First-principles data

Crystal & Case & Functional & Remark & Result \\
\hline
CH3C(C)CHC(CH3)CH2O* → CH3C(C)CHC(CH3)CHO* + H* on Ru(0001) & - & r2SCAN+rVV10//rev-vdW-DF2 & not checked against measurements & ΔrE for separately adsorbed species -0.42 eV \\
hydroxylated bixbyite In2O3(111) with 3.4 bridging OH/nm² & reaction O-InMe2* + H2O → O-InMe(OH)* + CH4 (co-reactant's ligand exchange; following O-H* + InMe3 → O-InMe2* + CH4; the grafted In is bonded to one O and one OH of the surface), 1.78 nm² cell & transition-state theory on ωB97M-V//r2SCAN+rVV10 & r2SCAN+rVV10 missed its lab check on barriers; a higher saddle may lie on the way; the barrier may be largely the molecule's release from another site & log10 of the gas-surface reaction rate in s⁻¹ per free site at a reactant gas pressure of 1 Torr and 200 °C -3.9; log10 of the gas-surface reaction rate in s⁻¹ per free site at a reactant gas pressure of 1 Torr and 300 °C -2.8; log10 of the gas-surface reaction rate in s⁻¹ per free site at a reactant gas pressure of 1 Torr and 400 °C -2.0; log10 of the rate coefficient in s⁻¹ for crossing the barrier out of the adsorbed state at 100 °C -7.6; log10 of the rate coefficient in s⁻¹ for crossing the barrier out of the adsorbed state at 200 °C -3.2; log10 of the rate coefficient in s⁻¹ for crossing the barrier out of the adsorbed state at 300 °C -0.3 \\